Compound; Space group; Method; Remark; Total magnetic moment per atom [Bohr magnetons per atom]
Y3Mg5; Cmmm; r²SCAN; -; 0.00
BiScTe3; No. 160; rev-vdW-DF2; -; 0.00
PtSe4; No. 14; rev-vdW-DF2; -; 0.00
Rh2NbGa; No. 139; r²SCAN; -; 0.00
Ta3Te2; No. 115; r2SCAN+D4; -; 0.00
TbCoC; No. 131; r²SCAN; 4f moments left out; 0.00
ErAgS2; No. 109; r2SCAN+rVV10; 4f moments left out; 0.00
Hf6C; P-31m; GGA-PBEsol; -; 0.00
Li4ZrO4 (lithium orthozirconate); No. 63; r2SCAN+rVV10; -; 0.00
Co2NbSi; Fm-3m; r²SCAN; -; 0.73
Sr3Nb4O12; No. 229; r²SCAN; -; 0.00
Mg2CdWO6; R3; r²SCAN; -; 0.00